When AgPdZr (space group No. 194) is calculated with EAM (force field), the shear modulus (Hill average) is 21.93 GPa, the Young's modulus (Hill average) is 62.60 GPa, the elastic constant C11 is 195.3 GPa, the elastic constant C12 is 153.3 GPa, the elastic constant C13 is 85.28 GPa and the elastic constant C33 is 256.2 GPa.

We ran r²SCAN+D3(BJ)-ATM on P substituting for Se (site 4 of 6) in Pt5Se6Te4 (space group P3m1) (1 in 18) (remark: doubtful: it includes the strain energy of another functional's geometry) and found that its substitution energy is 0.10 eV.

We ran HSE06 on a lutetium dopant on a strontium site in Sr<sub>2</sub>BaS<sub>3</sub> (space group No. 71) (1 out of 10) and found that its substitution energy is 1.10 eV.

When neutral interstitial palladium in PdLa<sub>2</sub>Sb<sub>2</sub> (space group No. 186) (40-atom cell, chemical potentials of the pure elements) is calculated with BLYP (remark: doubtful: it includes the strain energy of another functional's geometry), the formation energy is 0.30 eV.

We ran rVV10 on the neutral lanthanum vacancy in Ni<sub>9</sub>La<sub>2</sub>Si (space group No. 65) (supercell of 36 atoms) and found that its density of states within about 0.4 eV of the Fermi level is 1.152 states/eV per atom.

When a thin film exposing the (11-20) face of barium hexafluorotitanate (~7 Å thick) is calculated with r²SCAN, the electron affinity is 4.33 eV.

We ran HSE12s on the (11-20) PdCs<sub>2</sub>TeO<sub>6</sub> surface (space group No. 164) (9.6 Å thick layer) and found that its electron affinity is 3.92 eV.

We ran r²SCAN+D3(BJ) on a neutral Li interstitial in BSF (space group Amm2) (24-atom cell) (remark: doubtful: the moment doesn't fit the electron count, so bands are partly filled on this k-mesh) and found that its net spin moment of the cell is 0.594 μB and its largest spin moment on one atom is 0.051 μB.

When the (100) surface of Pt2CuAl (space group I4/mmm) (4.0 Å film) is calculated with SOGGA, the density of states within about 0.2 eV of the Fermi level is 0.420 states/eV per atom.

When the (10-10) SnAuGd surface (space group No. 186) (4.0 Å thick layer) is calculated with r²SCAN, the magnetic moment is 2.54 μB/atom.

We ran HSE06 on Ca<sub>3</sub>BaGe<sub>2</sub> (space group No. 26) and found that its calculated smallest direct gap is 0.688 eV.

When the (100) SnAu<sub>2</sub>Gd<sub>2</sub> surface (space group No. 127) (3.9 Å thick layer) is calculated with WC, the magnetic moment is 2.86 μB/atom.

When RuY<sub>2</sub>Ca (space group No. 123) is calculated with LDA, the calculated band gap is 0.00 eV.

When the (11-20) PdSrSb surface (space group No. 194) (11.2 Å thick layer) is calculated with HISS, the density of states within about 0.4 eV of the Fermi level is 0.588 states/eV per atom.

When the (100) RhFeBaAs<sub>2</sub> surface (space group No. 119) (4.0 Å thick layer) is calculated with HSE12 (remark: doubtful: it includes the strain energy of another functional's geometry), the surface energy is 0.27 J/m2.

We ran LDA on a sulfur dopant on an oxygen site in Al<sub>2</sub>Sc<sub>6</sub>O (space group No. 225) (1 out of 4) (remark: doubtful: it includes the strain energy of another functional's geometry) and found that its substitution energy is 3.64 eV.